Within r2SCAN, ordered La4Ge2.5Si0.5 (I-4) is found to have a density of states at the Fermi level of 0.020 per eV per atom.
Ta3NbIn2C2 (P3m1) was studied in r2SCAN, where its density of states at the Fermi level equals 0.40 per eV per atom.
Within r2SCAN, Pd6GeSb2 (P-62m) is found to have a density of states at the Fermi level of 0.48 per eV per atom.
Within r2SCAN, In2Pt9Cr (P4/mmm) is found to have a density of states at the Fermi level of 1.00 per eV per atom.
Within r2SCAN, PtPdNiTi (I-4m2) is found to have a density of states at the Fermi level of 0.56 per eV per atom.
Within r2SCAN, GaRu3Ti2 (P4/mmm) is found to have a density of states at the Fermi level of 0.41 per eV per atom.
Within r2SCAN, In4Ca (C2/m) is found to have a density of states at the Fermi level of 0.27 per eV per atom.
TaAuTe5 (Cmcm) was studied in r2SCAN+rVV10, where its density of states at the Fermi level equals 0.29 per eV per atom.
Sn5BiSe6 (C2/m) was studied in r2SCAN+rVV10, where its density of states at the Fermi level equals 0.26 per eV per atom.
InNi2Mg8 (C2/m) was studied in r2SCAN, where its density of states at the Fermi level equals 0.35 per eV per atom.
ordered La3In0.8Al0.2 (P4/mmm) was studied in r2SCAN, where its density of states at the Fermi level equals 1.27 per eV per atom.
CuTi3C (Cmcm) was studied in r2SCAN, where its density of states at the Fermi level equals 0.57 per eV per atom.
Within r2SCAN, Au2ScCa (P4/mmm) is found to have a density of states at the Fermi level of 0.67 per eV per atom.
Ga4InPd3Ca2 (P-4m2) was studied in r2SCAN, where its density of states at the Fermi level equals 0.46 per eV per atom.
Within r2SCAN, Ni2La (I41/amd) is found to have a density of states at the Fermi level of 0.82 per eV per atom.
In2BaGe2 (I4/mmm) was studied in r2SCAN, where its density of states at the Fermi level equals 0.32 per eV per atom.
Within r2SCAN+rVV10, Sn2SrBaSb (Imm2) is found to have a density of states at the Fermi level of 0.36 per eV per atom.
Ti2Co2Ga (Immm) was studied in r2SCAN, where its density of states at the Fermi level equals 0.58 per eV per atom.
Within r2SCAN, GaPd4Ba2Ge3 (P-4m2) is found to have a density of states at the Fermi level of 0.66 per eV per atom.
Within r2SCAN, YAgGe2 (P21/m) is found to have a density of states at the Fermi level of 0.19 per eV per atom.
Within r2SCAN, Pt3Mg2Y3 (P63/mcm) is found to have a density of states at the Fermi level of 0.67 per eV per atom.
Ga2NiAc3O9 (P-3m1) was studied in r2SCAN+U, where its density of states at the Fermi level equals 0.078 per eV per atom.
Within r2SCAN, IrMnSrSi2 (I-4m2) is found to have a density of states at the Fermi level of 0.36 per eV per atom.
Rb2TlCu2Cl6 (P-1) was studied in r2SCAN+U+rVV10, where its density of states at the Fermi level equals 0.23 per eV per atom.
Ga4PtRh3Y2 (P-4m2) was studied in r2SCAN, where its density of states at the Fermi level equals 0.45 per eV per atom.
Within r2SCAN+rVV10, Mo6CsTe7 (R-3) is found to have a density of states at the Fermi level of 0.31 per eV per atom.
Within r2SCAN, Y6TeSe3S2 (C2/m) is found to have a density of states at the Fermi level of 0.45 per eV per atom.
LaIr2 (Fd-3m) was studied in r2SCAN, where its density of states at the Fermi level equals 0.31 per eV per atom.
Pd9NiCr2 (P4/mmm) was studied in r2SCAN, where its density of states at the Fermi level equals 1.45 per eV per atom.
Within r2SCAN, SnNbHfB (P-3m1) is found to have a density of states at the Fermi level of 0.45 per eV per atom.
Ni3YSi2 (C2/m) was studied in r2SCAN, where its density of states at the Fermi level equals 0.47 per eV per atom.
BiMg5Sb2 (Immm) was studied in r2SCAN+rVV10, where its density of states at the Fermi level equals 0.21 per eV per atom.